DFT results

silicon, nearest-neighbor Sb_Si–C_i pair, spin magnetic moments of 1 and 0 μB in charge states 0 and -1, respectively by DFT-r2SCAN (remark: one charge would lose its carrier to a band) → generalised configuration coordinate offset ΔQ between the 0 and -1 charge states 2.83 amu^½ Å, maximum atomic displacement between charge states 0 and -1 0.22 Å
a 6-atom Re cluster on bare NiAl(110), unreacted with the surface by r²SCAN+rVV10 (remark: this method missed its lab check; the program warned about an electronic state) → heaped or upright form energy, taken relative to the flat-lying form 0.35 eV